{"compound": "single Cl atom on freestanding graphene with one C monovacancy", "method": "r2SCAN+rVV10", "remark": "r2SCAN+rVV10 missed the one such barrier measured", "energy relative to an adatom on the pristine sheet, at the transition state for passing through [eV]": 2.01}